Calculated properties

A neutral Ti-site vacancy in TiAl2Cl8 (#15) (44 atoms per supercell) was studied in vdW-DF2, where its net spin magnetization integrated over the cell equals 4 μB and its maximum local spin moment equals 1.524 μB.
Within PBEsol+D3(BJ), a neutral Zn vacancy (site 2 of 2) in BeHg3Zn2Te6 (Cm) (36-atom cell) is found to have a calculated largest eigenvalue gap in the neighborhood of the Fermi level of 0.315 eV and a calculated energy of the lowest unoccupied state relative to the highest occupied state of 0.000 eV.